* Ca₄AsBr₅ (Cmmm): HSE06 hybrid DFT calculated Eg (direct) 2.82 eV
* 6H-Ba₃ErMn₂O₉: r2SCAN meta-GGA formation energy -2.8 eV/atom
* ordered Hg₀.₇₅Cd₀.₂₅Te (P-43m): r2SCAN+rVV10 atomic volume 35 A^3/atom
* MgInGaSe4 (I-4): r2SCAN+rVV10 magnetic moment 0.0 μ_B/atom
* orthorhombic MgGeN₂: HSE06 hybrid DFT atomic volume 12 A^3/atom
* β-Mg₂P₂O₇: HSE06 hybrid DFT calculated band gap 7.5 eV
* Cu₄Mo₅O₁₇ (100) (P-1): r2SCAN meta-GGA ionization energy 5.8 eV
* Li₄CaSb₂ (R-3m): r2SCAN+rVV10 shear modulus G 30 GPa, Young modulus 69 GPa